DFT results

At the r2SCAN+rVV10 level, tetragonal Ag2TlPS4 (I-42m, #121) shows a crystallographic density D_x of 5.43 g/cc, a ΔE vs. competing phases of -9 meV atom⁻¹ and an E_coh of 3.42 eV per atom.

At the DFT-HSE06 level, rhombohedral MgCN2 (magnesium cyanamide) (R-3m, #166) shows a theoretical min. direct gap of 5.87 eV, a crystallographic density D_x of 2.45 g/cc and a ΔE vs. competing phases of -267 meV atom⁻¹.

According to DFT-r2SCAN, hexagonal LiB (lithium monoboride) (P6/mmm, #191) has a crystallographic density D_x of 1.29 g/cc, a ΔE vs. competing phases of 129 meV atom⁻¹, an E_coh of 3.99 eV per atom and a D(E_F) of 0.14 per eV per atom.

At the PBE force theorem level, cubic RhFe3 (Fm-3m, #225) (transition: Curie) shows a θ_CW (magnetic force theorem) of 1757 K, a magnon bandwidth from the magnetic force theorem of 609 meV and a coefficient D of the long-wavelength magnon dispersion ħω ≈ Dq² from the force theorem of 425 meV Å².